Simulation summary

Formula, Case, Functional, Remark, Total energy relative to the wurtzite-structure film [meV per formula unit]
planar-constrained hexagonal h-AlN with 16.7% of the cations replaced by Zn and 16.7% by Ti, "clamped to the wurtzite phase's (0001) plane at -3% biaxial strain, one quasi-random Al32Zn8Ti8N48 cell", HSE06 on r2SCAN+rVV10 geometries, not checked against measurements, 564.3
layered hexagonal (held flat) GaN with Mg on 16.7% of the cation sites and Zr on 16.7% of the cation sites, "clamped to the wurtzite phase's (0001) plane at -2% biaxial strain, one quasi-random Ga32Mg8Zr8N48 cell", PBEsol, not checked against measurements, 423.9